Calculated properties

Crystal; Space group; Case; Functional; Remark; E − E(Pmn21 ordering) [meV/atom]
ordered WS0.5Se1.5; No. 25; -; GFN1-xTB (tight binding); -; 1.253
ordered InTe0.5S0.5; No. 8; -; DFT (LDA); doubtful: it includes the strain energy of another functional's geometry; -8.483
ordered Mg0.25Zn0.75O; No. 26; Pmc21 order with 33% unlike pairs; rigid-ion Morse (force field); -; -0.079
Al3P2As; Imm2; -; DFT-PBEsol; doubtful: it includes the strain energy of another functional's geometry; -0.884
ordered Mg0.5Zn0.5O; No. 8; Cm order with 54% unlike pairs; r²SCAN+D4; doubtful: it includes the strain energy of another functional's geometry; -4.926
ordered In0.5Ga0.5As; No. 25; -; DFT-PBEsol; -; 6.596